Calculated properties

formula	symmetry	system	theory	remark	result
t-Te	-	B_Te	DFT-HSE06	this charge state isn't settled	nearest-neighbour B–Te distance, charge state -1 2.11 Å; displacement of B from the lattice site in charge state -1 1.13 Å; nearest-neighbour B–Te distance, charge state -3 2.25 Å; displacement of B from the lattice site in charge state -3 1.11 Å
rhombohedral Sb₂Te₃	R3̄m	B_Sb	DD-RSH-CAM	-	nearest-neighbour B–Te distance, charge state 0 2.18 Å; displacement of B from the lattice site in charge state 0 1.28 Å